DFT results

At the r2SCAN ΔSCF on r2SCAN+rVV10 geometries level, a C atom (bonded to 3 H and C; one of 4 alike) of intact adsorbed Hf(NEtMe)4 on CoSi2(111) (bare, Si-Co-Si termination) (at a coverage of 0.91/nm²) (remark: not checked against measurements) shows an initial-state part of the C 1s shift (relative to C bonded to 3 H and C in gaseous Hf(NEtMe)4, after adding the adsorbate-free surface's work function) of 2.02 eV.
According to RPBE, Ga on Rh's site in Rh in Fm-3m (remark: the same calculation in PBEsol missed its lab check) has an isotropic principal value of the elastic dipole (positive if it expands the crystal) of 0.7 eV.
According to r2SCAN ΔSCF on r2SCAN+rVV10 geometries, an O atom (bonded to C and Hf; one of 2 alike) of intact adsorbed Hf(OMe)4 on clean Cu(111) (at a coverage of 1.14/nm²) (remark: its lab check passed, but had no case like this; the hole is probably overscreened in this small cell; a charge-transfer final state, so the main line may lie higher) has a core-level O 1s binding energy (from the Fermi level, calibrated to one measured line) of 531.25 eV.
At the r2SCAN+rVV10 level, a free-standing (211) film of 5 cation layers cut from antipolar orthorhombic (Pbca) HfO2 (indexed on a 10.0 × 5.2 × 5.0 Å cell, at +1.5% biaxial strain, bare) (remark: the same calculation in HSE06 missed its lab check; the k-mesh can miss a band edge) shows an ionisation energy (from the bulk band edge, mean of both faces) of 7.45 eV.
According to PBE0-D3(BJ), the gas-phase reaction CH3NCHC(CH2)OH → CH3NCHCCH + H2O (remark: the same calculation in ωB97M-V missed its lab check on main-group barriers) has an activation enthalpy at 298 K (one step) of 342.1 kJ/mol and an activation entropy at 298 K and 1 bar (one step) of 11 J/(mol K).
According to B3LYP-D4/C-PCM with no outer waters, [ScF5(H2O)]2- in aqueous media (singlet state, octahedral geometry) has a shortest bond length from Sc to F of 1.982 Å, a longest bond length from Sc to F of 2.021 Å and a bond length from Sc to water of 2.354 Å.
At the optB88-vdW//rev-vdW-DF2 level, the reaction AlCpI2* → AlI2* + (Cp)* on Al/Sc-terminated Al3Sc(111) (remark: the same calculation in rev-vdW-DF2 missed its lab check) shows an activation barrier from the adsorbed reactant of 0.23 eV and an energy of the transition state relative to the gas-phase reactant of -2.30 eV.
At the RPBE ΔSCF on r2SCAN+rVV10 geometries level, a P atom (bonded to 3 H, and to Mo of the surface) of intact adsorbed PH3 on clean Mo(110) (at a coverage of 0.89/nm²) (remark: not checked against measurements; at best metastable, as a reacted form is lower) shows a core-level P 2p3/2 binding-energy shift (relative to P bonded to 3 H in gaseous PH3, after adding the adsorbate-free surface's work function) of -3.01 eV.
According to B3LYP-D4/C-PCM, Si-Si bond cleavage in Si(SiH3)2(OH)-SiH3 (a cluster model of silicon) by OH⁻ in aqueous solution (1 further explicit water, etchant at 1 mol/L, associative path) (remark: this method missed its lab check; with so few waters the separated reactants lie too high, so the etchant seems too reactive) has a Gibbs energy rise at 25 °C (between the two points that set ωB97M-V's barrier) of 69.4 kJ/mol.
At the LAK on r2SCAN geometries level, an O atom (of a hydroxyl; neighbours In at 2.14 Å (which has 5 O), In at 2.35 Å (6 O), In at 2.41 Å (6 O); H at 0.976 Å; 0.98 Å from the defect) at interstitial H (charge -1; as a hydroxyl; nearest metals In at 2.4 Å, In at 2.6 Å, Zn at 2.6 Å, In at 2.6 Å and In at 3.3 Å) in a-In–Ga–Zn–O with cation ratio In:Ga:Zn = 2:1:1 (remark: such values missed their lab check; a learned potential made the glass; it may ionize in a larger cell; metals trap two of the electrons, and in HSE06 such forms are almost never as stable as charge +1) shows a quadrupole coupling C_Q of ¹⁷O of -5.62 MHz and a field-gradient asymmetry η of 0.59.
At the optB88-vdW//rev-vdW-DF2 level, AlHI2* ⟶ AlI2* + H* at the Al-terminated (110) facet of γ-phase TiAl (remark: this method puts whole depositions too far uphill) shows a reaction energy (each species adsorbed separately) of -0.43 eV.
According to RPBE//r2SCAN+rVV10, the ligand transfer F* + SiCl4 → Cl* + SiFCl3, which hands Cl to a top La atom (originally bonded to 9 F; already with 1 Cl in place of as many F) on LaF3 (0001) (1.33 nm² surface cell) (remark: not checked against measurements) has an adsorption energy before reaction (negative if bound) of 0.37 eV.
At the r2SCAN+rVV10 level, monoclinic (P21/c) HfO2 with Ca on 6.25% of the cation sites and compensating vacancies on 3.12% of the O sites (clamped to the polar phase's (001) plane at 0% biaxial strain, in its own lowest orientation, one quasi-random Hf30Ca2O62 cell) shows a mean Bader charge of Ca of 1.57 e, a mean Bader charge of Hf of 2.71 e and a mean Bader charge of O of -1.36 e.
At the DFT (r2SCAN) level, interstitial oxygen in amorphous gallium zinc oxide (Ga:Zn = 1:5) (charge 0, as a peroxide ion, with O bonded to Zn at 2.01 Å, Zn at 2.05 Å, Zn at 2.08 Å, and O bonded to Zn at 2.00 Å, Zn at 2.14 Å) (remark: a learned potential made the glass) shows a O-O bond length of 1.498 Å, a highest harmonic wavenumber of the defect's atoms, with the host held of 824 cm-1 and a mean Bader charge of that O of -0.72 e.
According to ωB97M-V/SMD//B3LYP-D4 with no outer waters, [Ni(SO4)2(H2O)4]2- in aqueous media (octahedral, triplet, ligand bound by 2 sulfuryl O; ligand, in any protonation state: sulfate) has an intrinsic atomic orbital charge on Ni of 1.38 e, a mean intrinsic atomic orbital charge per SO4 ligand of -1.70 e, a mean intrinsic atomic orbital charge per water ligand of 0.00 e, an intrinsic atomic orbital charge on the most positive H of 0.421 e and a spin population on Ni of 1.77.
At the optB88-vdW//r2SCAN+rVV10 level, tricarbonyl(trimethylenemethane)ruthenium adsorbed on a full inhibitor layer of (dimethylamino)trimethylsilane (bound by SiMe3(NMe2) + H* → SiC3H9* + C2H7N; 3.4 per nm²), less one molecule per cell, on a-InGaZnO4 with a surface OH coverage of 6.9 per nm² (1.16 nm² supercell) (remark: not checked against measurements; one patch of a glass that a learned potential made; the slab has a lower form) shows a molecular adsorption energy (negative if bound) of -0.76 eV.
At the r2SCAN+rVV10 level, an isolated Ag atom on unsupported graphene with a carbon divacancy (initial adsorption site, periodic layer of 70 atoms per supercell) shows a work function (on the atom's side) of 4.27 eV.
At the ωB97X-D3(BJ) level, the reactant complex of the gas-phase reaction MoO2Br2 + Si(O)(OSiH3)2 → MoO2(OSiBr(OSiH3)2)Br (singlet; second reactant: a molecular model of a silanone, which is an Si=O; surface modeled: silica) shows a Mo-Br distance (bond that the reaction breaks) of 2.66 Å, a Mo-Br Mayer bond order (bond that the reaction breaks) of 0.64, a Mo-O distance (bond that the reaction forms) of 4.40 Å, a Mo-O Mayer bond order (bond that the reaction forms) of 0.00, a Si-Br distance (bond that the reaction forms) of 2.36 Å and a Si-Br Mayer bond order (bond that the reaction forms) of 0.74.
According to ωB97M-V//ωB97X-D3(BJ), the breakup of the free negative ion CoOCl2⁻ into CoOCl⁻ and Cl fragments (remark: not checked against measurements; unsure, as CCSD(T) disagrees; the double hybrid and the other functionals disagree) has a dissociation energy at 0 K of 3.37 eV.
According to DFT (r2SCAN), an In atom (bonded to 6 O; 3.36 Å from the defect) at an O vacancy holding one H (charge +1; as H on metal; the missing O was bonded to 1 In and 2 Ga; nearest metals Ga at 2.1 Å, In at 2.3 Å, Ga at 2.7 Å, Ga at 3.3 Å and In at 3.5 Å) in a-InGaO (In:Ga = 3:1) (remark: not checked against measurements; a learned potential made the glass; without the cell's charged background, about 0.2 eV higher per unit of positive charge; with the core hole its sign may differ) has an initial-state In 1s binding-energy shift (relative to its element's mean in the defect-free film) of 0.49 eV and an initial-state In 1s binding-energy shift (relative to the same atom without the defect) of -0.07 eV.
According to rev-vdW-DF2, an antiparallel bilayer of ZrS2 on H-MoTe2 sliding from AbA BaC to AbA CbA stacking (atomic planes listed from the bottom, A/B/C for anions, layers strained to share one in-plane unit cell) (remark: not checked against measurements) has a lattice constant of 3.585 Å.
At the transition-state theory with Eckart tunneling on PW6B95-D3(BJ)//ωB97X-D3(BJ) level, the gas-phase protolysis IrCp(CO)2 + N2H4 → Ir(NH2NH)(CO)2 + CpH (remark: the same calculation in ωB97M-V missed its lab check on rates) shows a log10 of the rate constant in cm³ molecule⁻¹ s⁻¹ (100 °C, high-pressure limit) of -31.1, a log10 of the rate constant in cm³ molecule⁻¹ s⁻¹ (200 °C, high-pressure limit) of -27.6, a log10 of the rate constant in cm³ molecule⁻¹ s⁻¹ (300 °C, high-pressure limit) of -25.2 and a log10 of the rate constant in cm³ molecule⁻¹ s⁻¹ (400 °C, high-pressure limit) of -23.6.
At the ωB97M-V//r2SCAN+rVV10 level, the reaction [C4H10O2Si]H* + MoO2Cl2 → [C4H10O2Si]MoO2Cl* + HCl at a full inhibitor layer of butyltrihydroxysilane (bound by Si(nBu)(OH)3 + H* → SiC4H11O2* + H2O; 2.8 per nm²) on a-SiO2 with a surface OH coverage of 4.1 per nm² (1.45 nm² supercell) (remark: not checked against measurements; one patch of a glass that a learned potential made; the slab has a lower form) shows a transition-state energy (relative to the separated reactants) of -0.25 eV, an activation barrier (from the adsorbed state) of 0.81 eV, a reaction energy (from the separated reactants to the adsorbed products) of -0.46 eV and a reaction energy (from the separated reactants to the separated products) of -0.22 eV.
According to PBE0-D3(BJ), the gas-phase reaction VCp2 + H2O → VCp(OH) + CpH (remark: not checked against measurements; the saddle lies below the separated products; the barrier from the reactants' complex may be much higher) has an activation enthalpy at 298 K (one step, from separated reactants) of 102.5 kJ/mol and an activation entropy at 298 K and 1 bar (one step, from separated reactants) of -118 J/(mol K).
According to r2SCAN with a full core hole, an O atom (neighbours Ga at 1.86 Å (which has 4 O), In at 2.12 Å (5 O), In at 2.37 Å (6 O); 2.2 Å from the defect) at an O vacancy (charge +2; the missing O was bonded to 2 In and 1 Ga; nearest metals Ga at 1.9 Å, In at 2.2 Å, In at 2.2 Å, In at 3.4 Å and In at 3.8 Å) in a-In–Ga–Zn–O with cation ratio In:Ga:Zn = 3:1:1 (broadening width 1 eV, energies corrected to reproduce the experimental peak in ZnO) (remark: not checked against measurements; a learned potential made the glass; includes a lasting rearrangement of the glass) has a peak cross-section of the O K-edge absorption (1st of 3 peaks) of 1.30 Mb, a peak cross-section of the O K-edge absorption (2nd of 3 peaks) of 0.48 Mb and a peak cross-section of the O K-edge absorption (3rd of 3 peaks) of 0.44 Mb.
At the DD-PBE0 level, H_i defect in amorphous In-Ga-Zn oxide, cation ratio In:Ga:Zn = 2:2:1 (mean across samples, EF at CBM, reservoir ½H2) (remark: a learned potential made the glass; not checked against measurements) shows a formation energy at the most stable site (charge +1) of -0.69 eV and a formation energy at the most stable site (charge -1, counting only the hydride at -1) of 0.15 eV.
At the PBE0-D3(BJ)//ωB97X-D3(BJ) level, the gas-phase dissociative electron attachment e⁻ + HiPr-fmd → CH3CHNCHNHCH(CH3)2 + CH3⁻ (parent molecule: N,N'-diisopropylformamidine) (remark: not checked against measurements) shows a thermochemical threshold energy at 0 K of 3.16 eV.
At the optB88-vdW//rev-vdW-DF2 level, the reaction 3 Mo(PF3)6(g) + SiH3N(CH3)2(g) → Mo3Si(s) + 18 PF3(g) + CH3NCH2(g) + 2 H2(g) (remark: this method missed its lab check, putting depositions too far uphill) shows an electronic reaction energy of 9.75 eV, a reaction free energy with each gas at 1 bar (200 °C) of -4.80 eV, a reaction free energy with each gas at 1 bar (300 °C) of -7.51 eV and a reaction free energy with each gas at 1 bar (400 °C) of -10.17 eV.
According to DFT (LDA), KNbO3 perovskite ((001)-oriented film under -2% biaxial strain, space group P4mm) (remark: not checked against measurements) has a strain energy relative to the stress-free cell of 42.2 meV per formula unit and a mean in-plane stress (positive if tensile) of -6.6 GPa.
According to r2SCAN-D4//ωB97X-D3(BJ), the gas-phase electron-impact dissociative ionization e + MoOF2 → MoF2⁺ + O + 2e (remark: not checked against measurements) has a thermochemical threshold energy at 0 K of 15.77 eV.
At the rev-vdW-DF2//r2SCAN+rVV10 level, the reaction N-H* + SiMe3(NMe2) → N-SiMe3* + HNMe2 (first ligand exchange) on TiN(111), with a full layer of NH in the places of the next N (0.93 nm² surface cell) (remark: not checked against measurements) shows an adsorption energy before reaction (negative if bound) of -0.58 eV, a reaction energy (from the separated reactants to the separated products) of 0.72 eV, a reaction energy (from the separated reactants to the separated products, at the best site found) of -0.27 eV, a reaction energy (from the separated reactants to the adsorbed products, before desorption) of 0.30 eV and a desorption energy of the gaseous product of 0.41 eV.
At the B3LYP-D4/C-PCM level, HF2⁻-induced splitting of Si(NH2)3-N(CH3)2 (SiCN model cluster) at its Si–N bond under aqueous conditions (microsolvated by 3 extra waters, 1 mol/L etchant, associative route) (remark: this method missed its lab check; ωB97M-V's Si-N barriers are far below those from measured etch rates) shows a Gibbs energy rise at 25 °C (between the two points that set ωB97M-V's barrier) of 27.4 kJ/mol.